Computed values

a shorted capacitor of wurtzite Al0.67Sc0.33N (0001) between Ti-ended TiN(111) electrodes, 8 cation planes thick, ordered alloy with zigzag chains of the rarer cation, rock-salt TiN strained to fit the film, abrupt single-domain model, with Ta in place of the metal of the electrode's first plane at its top interface, polarized toward the top interface by TASK on r2SCAN+rVV10 geometries (remark: not checked against measurements; the electrode is strained by up to 5.6%) → shift of the top interface's electron barrier from the unmodified interface's -0.24 eV
orthorhombic (Pca2_1) Hf₀.₅Zr₀.₅O₂(001) ferroelectric capacitor with Ti-terminated TiN(111) electrodes at zero bias, 8 cation planes thick, ordered alloy, rock-salt TiN strained to the film, abrupt single-domain model, polarization relative to cubic fluorite, Al in place of the metal of the electrode's first plane at the top interface, polarized away from the top interface by TASK on r2SCAN+rVV10 geometries (remark: not checked against measurements; the film became distorted at an interface; the reference film became distorted at an interface) → shift of the top interface's electron barrier from the unmodified interface's -0.08 eV
short-circuited Mo(110)/Hf₀.₅Zr₀.₅O₂(001)/Mo(110) capacitor with a polar Pca2_1 film, 8 cation planes, ordered alloy film, bcc Mo strained in-plane to the film, monodomain with abrupt interfaces, P from cubic fluorite, top electrode's first atomic layer swapped entirely for Ta, down-polarized (away from the top interface) by LDA on r2SCAN+rVV10 geometries (remark: not checked against measurements) → shift of the top interface's electron barrier from the unmodified interface's -0.23 eV